DFT results

With r2SCAN, we obtain for Dy3InS6 in No. 58 a Pugh's ratio B/G of 2.07, a v_l of 4.82 km/s, a shear-wave speed c_s of 2.61 km/s, a mean sound speed of 2.92 km/s, a Debye characteristic temperature of 313 K and a minimum lattice contribution to the thermal conductivity of 0.73 W m-1 K-1. With r2SCAN, we obtain for calcium magnesium silicide in No. 11 a Pugh's ratio B/G of 1.17, a v_l of 7.13 km/s, a shear-wave speed c_s of 4.51 km/s, a mean sound speed of 4.96 km/s, a Debye characteristic temperature of 521 K and a minimum lattice contribution to the thermal conductivity of 1.1 W m-1 K-1. Calculations on Mg2TiSnO6 in No. 146 with r2SCAN yield a Pugh's ratio B/G of 1.82, a v_l of 8.07 km/s, a shear-wave speed c_s of 4.54 km/s, a mean sound speed of 5.05 km/s, a Debye characteristic temperature of 684 K and a minimum lattice contribution to the thermal conductivity of 2.0 W m-1 K-1. With r2SCAN+rVV10, we obtain for CsRbS in No. 129 a Pugh's ratio B/G of 2.53, a v_l of 2.82 km/s, a shear-wave speed c_s of 1.43 km/s, a mean sound speed of 1.61 km/s, a Debye characteristic temperature of 139 K and a minimum lattice contribution to the thermal conductivity of 0.27 W m-1 K-1. With r2SCAN, we obtain for Ta2GaN in P63/mmc (remark: metallic, and in good metals electrons carry most of the heat) a Pugh's ratio B/G of 2.12, a v_l of 5.30 km/s, a shear-wave speed c_s of 2.85 km/s, a mean sound speed of 3.18 km/s, a Debye characteristic temperature of 397 K and a minimum lattice contribution to the thermal conductivity of 1.1 W m-1 K-1. Calculations on Pr2PdGa12 in No. 125 with r2SCAN (remark: metallic, and in good metals electrons carry most of the heat) yield a Pugh's ratio B/G of 1.67, a v_l of 4.44 km/s, a shear-wave speed c_s of 2.56 km/s, a mean sound speed of 2.84 km/s, a Debye characteristic temperature of 316 K and a minimum lattice contribution to the thermal conductivity of 0.74 W m-1 K-1. With r2SCAN, we obtain for NiSbF in No. 59 (remark: metallic, and in good metals electrons carry most of the heat) a Pugh's ratio B/G of 2.67, a v_l of 4.50 km/s, a shear-wave speed c_s of 2.25 km/s, a mean sound speed of 2.52 km/s, a Debye characteristic temperature of 307 K and a minimum lattice contribution to the thermal conductivity of 0.83 W m-1 K-1. Calculations on CaLaNiFeO6 in No. 7 with r2SCAN+U yield a Pugh's ratio B/G of 2.09, a v_l of 6.82 km/s, a shear-wave speed c_s of 3.68 km/s, a mean sound speed of 4.11 km/s, a Debye characteristic temperature of 549 K and a minimum lattice contribution to the thermal conductivity of 1.6 W m-1 K-1.